Relaxed structures from a DFT study of these cases:
- HfCl4 adsorbed on a full inhibitor layer of acetylacetone (enol) (bound by Hacac → C5H7O2* + ½ H2; 2.4 per nm²) on bare Pt(111)
- the reaction [C5H6O2]H* + HfCl4 → [C5H6O2]HfCl3* + HCl at a full inhibitor layer of acetylacetone (enol) (bound by Hacac → C5H7O2* + ½ H2; 2.4 per nm²) on bare Pt(111)
- the reaction HfCl4 → HfCl3* + Cl* at a full inhibitor layer of acetylacetone (enol) (bound by Hacac → C5H7O2* + ½ H2; 2.4 per nm²) on bare Pt(111)
- HfCl4 adsorbed on a full inhibitor layer of acetylacetone (enol) (bound by Hacac → C5H7O2* + ½ H2; 2.4 per nm²), less one molecule per cell, on bare Pt(111)
- the reaction HfCl4 → HfCl3* + Cl* at a full inhibitor layer of acetylacetone (enol) (bound by Hacac → C5H7O2* + ½ H2; 2.4 per nm²), less one molecule per cell, on bare Pt(111)

They can include metastable forms and reference structures, such as a clean host or a free molecule. Learned potentials proposed many of the starting structures, and made any amorphous part.

A slab (C20H28O8Pt100), relaxed in r2SCAN+rVV10 with the first 50 atoms held:
156
Lattice="13.878 0 0 -6.939 12.0187 0 0 0 25" pbc="T T F"
Pt 0 1.602 6
Pt 2.776 1.602 6
Pt 5.551 1.602 6
Pt 8.327 1.602 6
Pt 11.102 1.602 6
Pt -1.388 4.006 6
Pt 1.388 4.006 6
Pt 4.163 4.006 6
Pt 6.939 4.006 6
Pt 9.715 4.006 6
Pt -2.776 6.41 6
Pt 0 6.41 6
Pt 2.776 6.41 6
Pt 5.551 6.41 6
Pt 8.327 6.41 6
Pt -4.163 8.814 6
Pt -1.388 8.814 6
Pt 1.388 8.814 6
Pt 4.163 8.814 6
Pt 6.939 8.814 6
Pt -5.551 11.217 6
Pt -2.776 11.217 6
Pt 0 11.217 6
Pt 2.776 11.217 6
Pt 5.551 11.217 6
Pt 1.388 0.801 8.266
Pt 4.163 0.801 8.266
Pt 6.939 0.801 8.266
Pt 9.715 0.801 8.266
Pt 12.49 0.801 8.266
Pt 0 3.205 8.266
Pt 2.776 3.205 8.266
Pt 5.551 3.205 8.266
Pt 8.327 3.205 8.266
Pt 11.102 3.205 8.266
Pt -1.388 5.609 8.266
Pt 1.388 5.609 8.266
Pt 4.163 5.609 8.266
Pt 6.939 5.609 8.266
Pt 9.715 5.609 8.266
Pt -2.776 8.012 8.266
Pt 0 8.012 8.266
Pt 2.776 8.012 8.266
Pt 5.551 8.012 8.266
Pt 8.327 8.012 8.266
Pt -4.163 10.416 8.266
Pt -1.388 10.416 8.266
Pt 1.388 10.416 8.266
Pt 4.163 10.416 8.266
Pt 6.939 10.416 8.266
Pt -1.369 2.414 10.525
Pt 1.424 2.378 10.529
Pt 4.17 2.368 10.516
Pt 6.944 2.425 10.535
Pt 9.729 2.397 10.485
Pt -2.749 4.805 10.547
Pt 0 4.773 10.518
Pt 2.782 4.813 10.507
Pt 8.32 4.793 10.525
Pt -4.143 7.191 10.507
Pt -1.396 7.195 10.496
Pt 1.406 7.228 10.52
Pt 6.936 7.201 10.52
Pt -5.537 9.633 10.524
Pt -2.766 9.613 10.476
Pt 0.034 9.61 10.536
Pt 5.554 9.605 10.49
Pt -6.914 12.005 10.534
Pt -1.337 11.997 10.523
Pt 1.394 12.011 10.515
Pt 4.185 12.008 10.469
Pt 5.576 4.802 10.561
Pt 4.182 7.178 10.562
Pt 2.767 9.584 10.556
Pt -4.157 12.015 10.565
Pt 4.173 3.954 12.75
Pt 9.71 3.98 12.738
Pt 0.01 6.365 12.692
Pt 8.366 6.425 12.745
Pt -1.388 8.79 12.72
Pt -2.703 11.17 12.744
Pt 2.849 11.247 12.745
Pt 0.004 1.579 12.771
Pt 5.589 1.562 12.784
Pt 8.366 1.576 12.768
Pt 11.113 1.564 12.773
Pt 1.391 3.963 12.772
Pt 2.785 6.355 12.827
Pt -4.139 8.802 12.765
Pt 4.222 8.828 12.779
Pt 6.974 8.807 12.762
Pt 5.569 11.207 12.787
Pt 2.818 1.589 12.935
Pt -2.76 6.405 12.907
Pt 5.561 6.415 12.925
Pt -5.526 11.191 12.947
Pt 0.05 11.201 12.93
Pt -1.396 3.936 12.959
Pt 6.959 3.968 12.959
Pt 1.421 8.776 12.966
C 0.31 10.757 14.937
C 2.785 1.597 15.039
C 5.455 6.289 15.017
C -2.647 6.357 14.999
C 1.037 8.322 14.993
H 11.002 3.674 15.108
C -1.828 3.969 15.094
C 6.762 4.148 15.124
O 2.535 6.454 15.097
H -0.017 8.066 15.103
C 1.341 9.711 15.064
H 2.906 10.807 15.078
C -5.494 11.468 15.096
H 0.552 0.063 15.198
H 5.81 3.626 15.214
H 4.564 5.696 15.199
C 2.684 0.187 15.291
H 12.069 1.187 15.298
H 1.893 2.164 15.301
C -1.624 5.383 15.295
C 6.662 5.582 15.318
H 10.242 6.005 15.279
H -0.668 10.41 15.276
H 3.704 2.03 15.426
H -2.429 7.348 15.395
H 5.401 7.289 15.441
H 6.188 9.918 15.423
H 0.616 11.656 15.463
H 6.916 1.574 15.585
O 2.559 10.03 15.575
H 8.696 1.517 15.697
C 1.893 7.32 15.681
C -5.572 10.152 15.745
O -3.196 11.567 15.714
C -0.935 3.067 15.828
C 7.892 3.478 15.762
O -0.487 5.793 15.805
O 7.676 6.242 15.812
H -3.503 10.59 15.849
H 0.061 4.938 15.977
H 8.397 5.537 15.991
C 7.793 2.018 16.055
O 8.901 4.11 16.135
O -4.543 9.526 16.052
C 6.963 9.627 16.136
C 12.416 1.717 16.195
O 0.185 3.444 16.221
H 7.015 8.546 16.243
H 13.176 1.139 16.717
H 11.545 1.852 16.845
H 7.744 1.893 17.142
H 6.713 10.062 17.112
C 1.906 7.378 17.174
H 2.47 8.27 17.466
H 2.376 6.489 17.588
H 0.891 7.492 17.556

A slab (C20Cl3H27HfO8Pt100), relaxed in r2SCAN+rVV10 with the first 50 atoms held:
159
Lattice="13.878 0 0 -6.939 12.0187 0 0 0 27.5" pbc="T T F"
Pt 0 1.602 6
Pt 2.776 1.602 6
Pt 5.551 1.602 6
Pt 8.327 1.602 6
Pt 11.102 1.602 6
Pt -1.388 4.006 6
Pt 1.388 4.006 6
Pt 4.163 4.006 6
Pt 6.939 4.006 6
Pt 9.715 4.006 6
Pt -2.776 6.41 6
Pt 0 6.41 6
Pt 2.776 6.41 6
Pt 5.551 6.41 6
Pt 8.327 6.41 6
Pt -4.163 8.814 6
Pt -1.388 8.814 6
Pt 1.388 8.814 6
Pt 4.163 8.814 6
Pt 6.939 8.814 6
Pt -5.551 11.217 6
Pt -2.776 11.217 6
Pt 0 11.217 6
Pt 2.776 11.217 6
Pt 5.551 11.217 6
Pt 1.388 0.801 8.266
Pt 4.163 0.801 8.266
Pt 6.939 0.801 8.266
Pt 9.715 0.801 8.266
Pt 12.49 0.801 8.266
Pt 0 3.205 8.266
Pt 2.776 3.205 8.266
Pt 5.551 3.205 8.266
Pt 8.327 3.205 8.266
Pt 11.102 3.205 8.266
Pt -1.388 5.609 8.266
Pt 1.388 5.609 8.266
Pt 4.163 5.609 8.266
Pt 6.939 5.609 8.266
Pt 9.715 5.609 8.266
Pt -2.776 8.012 8.266
Pt 0 8.012 8.266
Pt 2.776 8.012 8.266
Pt 5.551 8.012 8.266
Pt 8.327 8.012 8.266
Pt -4.163 10.416 8.266
Pt -1.388 10.416 8.266
Pt 1.388 10.416 8.266
Pt 4.163 10.416 8.266
Pt 6.939 10.416 8.266
Pt 2.767 0.018 10.545
Pt -1.39 2.418 10.533
Pt 1.396 2.399 10.528
Pt 4.153 2.381 10.517
Pt 6.937 2.426 10.533
Pt 9.714 2.389 10.491
Pt -0.019 4.784 10.523
Pt 2.771 4.808 10.479
Pt 5.567 4.815 10.549
Pt 8.308 4.79 10.531
Pt -1.403 7.183 10.505
Pt 1.398 7.225 10.502
Pt 4.192 7.2 10.533
Pt 6.933 7.216 10.515
Pt 9.722 7.193 10.498
Pt -5.547 9.649 10.516
Pt -2.766 9.61 10.464
Pt 0.043 9.606 10.544
Pt 2.777 9.593 10.55
Pt 5.55 9.625 10.499
Pt -1.345 12.003 10.503
Pt 4.169 12.011 10.49
Pt -2.767 4.799 10.554
Pt -6.919 12.014 10.558
Pt 1.378 11.999 10.55
Pt 4.138 4.002 12.732
Pt 9.676 3.975 12.748
Pt 0.025 6.408 12.722
Pt 8.32 6.435 12.735
Pt -4.167 8.815 12.736
Pt -1.392 8.773 12.702
Pt -2.741 11.196 12.697
Pt -0.036 1.607 12.769
Pt 5.55 1.575 12.759
Pt 8.341 1.571 12.781
Pt 11.084 1.575 12.79
Pt 1.367 4.032 12.766
Pt 2.784 6.391 12.764
Pt 4.2 8.842 12.798
Pt 6.951 8.841 12.763
Pt 2.817 11.22 12.799
Pt 5.558 11.224 12.808
Pt 2.766 1.641 12.922
Pt -2.811 6.42 12.891
Pt 5.537 6.447 12.916
Pt -0.001 11.191 12.947
Pt -1.424 3.987 12.977
Pt 6.912 3.972 12.951
Pt 1.441 8.785 12.954
Pt -5.496 11.22 12.976
C 2.481 1.848 14.997
C -2.988 6.413 14.986
C 5.442 6.353 15.006
H -1.205 10.036 14.968
C -0.384 10.757 14.974
H 1.442 2.13 15.118
H 5.579 3.648 15.13
C 6.571 4.098 15.081
C -1.796 4.177 15.102
H 0.23 8.156 15.113
C 1.127 8.772 15.139
C -5.106 11.406 15.099
H 11.103 3.704 15.194
H 4.501 5.832 15.165
H 9.953 5.896 15.164
C 2.792 0.488 15.296
H 12.653 1.477 15.311
C 6.573 5.529 15.327
C -1.835 5.622 15.286
H 1.886 6.077 15.335
H 7.349 9.059 15.278
H 3.174 2.567 15.425
H -2.948 7.425 15.385
C 0.853 10.172 15.404
H -6.127 11.683 15.365
H 5.473 7.346 15.45
H -0.628 11.674 15.492
H 8.184 1.28 15.597
H 6.424 1.578 15.586
C 7.624 3.326 15.747
C -4.682 10.103 15.653
O 3.971 0.239 15.793
C -0.72 3.478 15.822
O -0.779 6.224 15.759
C 2.237 8.147 15.81
H -0.096 5.457 15.942
O 7.614 6.063 15.89
H -2.934 11.224 15.905
C 7.378 1.887 16.011
H 8.675 8.08 15.961
C 8.196 9.052 15.968
O -3.489 9.892 15.956
O 8.671 3.877 16.146
H 8.268 5.263 16.062
O 1.662 10.909 16.1
C -0.932 2.06 16.19
O 0.313 4.082 16.174
C 2.189 6.708 16.175
O 3.226 8.816 16.23
Cl 5.503 10.854 16.293
H 3.146 6.391 16.578
H -0.047 1.639 16.661
H 12.105 2 16.888
H 1.438 6.602 16.966
H 7.812 9.241 16.977
H 7.388 1.727 17.093
Hf 3.348 10.694 17.173
Cl 10.073 0.893 17.978
Cl 3.154 9.594 19.22

A slab (C15Cl4H21HfO6Pt100), relaxed in r2SCAN+rVV10 with the first 50 atoms held:
147
Lattice="13.878 0 0 -6.939 12.0187 0 0 0 25" pbc="T T F"
Pt 0 1.602 6
Pt 2.776 1.602 6
Pt 5.551 1.602 6
Pt 8.327 1.602 6
Pt 11.102 1.602 6
Pt -1.388 4.006 6
Pt 1.388 4.006 6
Pt 4.163 4.006 6
Pt 6.939 4.006 6
Pt 9.715 4.006 6
Pt -2.776 6.41 6
Pt 0 6.41 6
Pt 2.776 6.41 6
Pt 5.551 6.41 6
Pt 8.327 6.41 6
Pt -4.163 8.814 6
Pt -1.388 8.814 6
Pt 1.388 8.814 6
Pt 4.163 8.814 6
Pt 6.939 8.814 6
Pt -5.551 11.217 6
Pt -2.776 11.217 6
Pt 0 11.217 6
Pt 2.776 11.217 6
Pt 5.551 11.217 6
Pt 1.388 0.801 8.266
Pt 4.163 0.801 8.266
Pt 6.939 0.801 8.266
Pt 9.715 0.801 8.266
Pt 12.49 0.801 8.266
Pt 0 3.205 8.266
Pt 2.776 3.205 8.266
Pt 5.551 3.205 8.266
Pt 8.327 3.205 8.266
Pt 11.102 3.205 8.266
Pt -1.388 5.609 8.266
Pt 1.388 5.609 8.266
Pt 4.163 5.609 8.266
Pt 6.939 5.609 8.266
Pt 9.715 5.609 8.266
Pt -2.776 8.012 8.266
Pt 0 8.012 8.266
Pt 2.776 8.012 8.266
Pt 5.551 8.012 8.266
Pt 8.327 8.012 8.266
Pt -4.163 10.416 8.266
Pt -1.388 10.416 8.266
Pt 1.388 10.416 8.266
Pt 4.163 10.416 8.266
Pt 6.939 10.416 8.266
Pt 5.584 0.002 10.548
Pt -1.373 2.422 10.514
Pt 1.425 2.379 10.54
Pt 9.705 2.388 10.494
Pt -2.747 4.803 10.542
Pt 0.004 4.778 10.534
Pt 2.79 4.777 10.51
Pt 5.536 4.778 10.503
Pt 8.315 4.792 10.473
Pt -4.14 7.186 10.516
Pt -1.396 7.19 10.521
Pt 1.383 7.226 10.506
Pt 4.17 7.198 10.489
Pt 6.956 7.205 10.478
Pt -5.533 9.633 10.518
Pt -2.757 9.621 10.484
Pt 2.768 9.595 10.535
Pt 5.558 9.606 10.487
Pt -6.921 12.013 10.522
Pt 4.17 12.006 10.468
Pt 8.321 0.007 10.582
Pt 4.17 2.371 10.604
Pt 6.932 2.379 10.559
Pt 0.033 9.627 10.551
Pt -4.161 12.014 10.562
Pt 11.127 1.554 12.739
Pt 9.688 4.014 12.703
Pt 0.038 6.384 12.74
Pt 2.796 6.383 12.745
Pt -1.384 8.776 12.738
Pt -0.011 1.584 12.758
Pt 1.378 3.98 12.784
Pt 6.953 4.034 12.8
Pt 5.561 6.417 12.754
Pt 8.307 6.398 12.768
Pt -4.149 8.784 12.754
Pt 4.212 8.787 12.773
Pt 6.954 8.771 12.756
Pt -2.718 11.191 12.755
Pt 2.843 11.189 12.757
Pt 5.552 11.189 12.767
Pt 8.37 1.578 12.888
Pt 4.164 3.984 12.869
Pt -2.794 6.415 12.92
Pt 1.428 8.764 12.941
Pt -5.559 11.15 12.92
Pt 2.776 1.554 12.967
Pt 5.586 1.594 12.975
Pt -1.423 3.959 12.964
Pt 0.001 11.187 12.957
C 2.55 1.345 15.045
C -2.93 6.355 15.018
C -0.063 10.89 15.036
H 10.986 3.657 15.119
C -1.878 4.054 15.076
C 1.287 8.749 15.094
C -5.716 11.193 15.079
Hf 6.53 3.114 15.209
H 9.977 5.905 15.224
H 0.354 8.207 15.241
H -0.944 10.277 15.219
H -6.629 11.77 15.201
H 1.637 1.888 15.285
Cl 8.711 1.894 15.31
Cl 4.288 4.245 15.286
C -1.817 5.49 15.291
C 1.172 10.186 15.27
C -4.488 11.938 15.262
H 12.19 1.31 15.356
H 1.991 6.06 15.439
H -2.826 7.354 15.433
H 5.972 9.655 15.421
H 3.428 1.762 15.526
H -0.111 11.854 15.53
C 8.115 9.824 15.64
O -3.411 11.302 15.636
O 2.211 10.867 15.662
C -0.884 3.247 15.807
O -0.717 6.015 15.764
C 2.456 8.123 15.752
H 2.966 10.182 15.785
H -3.698 10.32 15.758
H -0.082 5.225 15.929
H 6.817 8.147 15.889
O -4.71 9.216 15.898
O 3.482 8.78 15.984
C 6.793 9.232 16
C 12.6 1.863 16.209
O 0.201 3.735 16.159
C 2.329 6.724 16.241
Cl 7.511 4.965 16.325
H 3.279 6.379 16.638
H -0.431 1.342 16.651
Cl 5.711 1.674 16.92
H 11.797 1.937 16.95
H 1.568 6.701 17.027
H 6.614 9.451 17.06

A slab (C15Cl4H21HfO6Pt100), relaxed in r2SCAN+rVV10 with the first 50 atoms held:
147
Lattice="13.878 0 0 -6.939 12.0187 0 0 0 25" pbc="T T F"
Pt 0 1.602 6
Pt 2.776 1.602 6
Pt 5.551 1.602 6
Pt 8.327 1.602 6
Pt 11.102 1.602 6
Pt -1.388 4.006 6
Pt 1.388 4.006 6
Pt 4.163 4.006 6
Pt 6.939 4.006 6
Pt 9.715 4.006 6
Pt -2.776 6.41 6
Pt 0 6.41 6
Pt 2.776 6.41 6
Pt 5.551 6.41 6
Pt 8.327 6.41 6
Pt -4.163 8.814 6
Pt -1.388 8.814 6
Pt 1.388 8.814 6
Pt 4.163 8.814 6
Pt 6.939 8.814 6
Pt -5.551 11.217 6
Pt -2.776 11.217 6
Pt 0 11.217 6
Pt 2.776 11.217 6
Pt 5.551 11.217 6
Pt 1.388 0.801 8.266
Pt 4.163 0.801 8.266
Pt 6.939 0.801 8.266
Pt 9.715 0.801 8.266
Pt 12.49 0.801 8.266
Pt 0 3.205 8.266
Pt 2.776 3.205 8.266
Pt 5.551 3.205 8.266
Pt 8.327 3.205 8.266
Pt 11.102 3.205 8.266
Pt -1.388 5.609 8.266
Pt 1.388 5.609 8.266
Pt 4.163 5.609 8.266
Pt 6.939 5.609 8.266
Pt 9.715 5.609 8.266
Pt -2.776 8.012 8.266
Pt 0 8.012 8.266
Pt 2.776 8.012 8.266
Pt 5.551 8.012 8.266
Pt 8.327 8.012 8.266
Pt -4.163 10.416 8.266
Pt -1.388 10.416 8.266
Pt 1.388 10.416 8.266
Pt 4.163 10.416 8.266
Pt 6.939 10.416 8.266
Pt 0.019 0 10.528
Pt 8.324 0.008 10.541
Pt 11.111 0.019 10.476
Pt -1.392 2.428 10.535
Pt 1.405 2.386 10.53
Pt 6.946 2.388 10.515
Pt 9.71 2.411 10.53
Pt -0.019 4.792 10.521
Pt 2.772 4.807 10.493
Pt 5.555 4.793 10.485
Pt 8.353 4.796 10.513
Pt -4.145 7.189 10.522
Pt -1.396 7.192 10.505
Pt 4.18 7.211 10.502
Pt 6.945 7.192 10.519
Pt -5.532 9.635 10.512
Pt -2.757 9.606 10.48
Pt 2.77 9.62 10.539
Pt 5.56 9.624 10.486
Pt -1.356 12 10.518
Pt 2.776 0.001 10.552
Pt 4.156 2.391 10.558
Pt -2.764 4.801 10.591
Pt 1.417 7.227 10.553
Pt 0.044 9.613 10.56
Pt 4.177 3.884 12.744
Pt 1.359 3.988 12.741
Pt -0.009 6.412 12.741
Pt -1.385 8.794 12.742
Pt -2.736 11.17 12.739
Pt 5.584 1.544 12.806
Pt -0.037 1.606 12.769
Pt 11.088 1.598 12.815
Pt 6.938 4 12.776
Pt 2.717 6.437 12.764
Pt 8.373 6.412 12.806
Pt 5.661 6.456 12.76
Pt -4.144 8.801 12.763
Pt 4.209 8.846 12.754
Pt 6.976 8.831 12.752
Pt 5.541 11.235 12.776
Pt 2.82 11.267 12.75
Pt 2.761 1.555 12.935
Pt 8.341 1.607 12.906
Pt 9.67 3.982 12.904
Pt -2.788 6.413 12.929
Pt -5.56 11.185 12.927
Pt 0.012 11.218 12.934
Pt -1.433 3.982 12.984
Pt 1.415 8.823 12.988
Cl 4.255 5.529 14.563
C 2.651 1.498 15.028
C -2.754 6.46 15.03
C -0.069 11.034 15.028
Hf 7.922 3.266 15.116
C -1.641 4.183 15.129
C 1.308 8.915 15.146
C -5.595 11.335 15.084
H -0.942 10.421 15.235
H -6.512 11.906 15.207
C 2.565 0.082 15.285
H 1.745 2.051 15.265
H 11.248 3.749 15.259
C -1.617 5.626 15.299
H 10.173 6.02 15.317
H 0.38 8.377 15.329
C 1.178 10.357 15.264
H 3.548 1.95 15.441
H -2.635 7.481 15.387
H 6.103 9.802 15.429
H 6.817 0.005 15.471
H 12.501 1.473 15.502
O 2.209 11.079 15.605
O -0.526 6.193 15.737
C -5.633 9.978 15.666
H 2.988 10.435 15.717
O -3.305 11.482 15.699
C -0.572 3.44 15.814
H 2.003 6.267 15.842
H 6.959 8.285 15.842
H -3.592 10.493 15.826
H 0.141 5.419 15.891
C 2.479 8.346 15.855
O 3.528 8.993 15.97
O -4.577 9.39 15.958
C 6.925 9.364 15.995
Cl 5.995 2.361 16.134
O 0.509 3.987 16.1
Cl 7.872 5.427 16.088
C -0.86 2.051 16.273
Cl 9.586 2.216 16.424
C 2.316 7.035 16.547
H 0.054 1.563 16.604
H 3.249 6.741 17.022
H 12.33 2.121 17.122
H 6.741 9.537 17.062
H 1.525 7.133 17.296
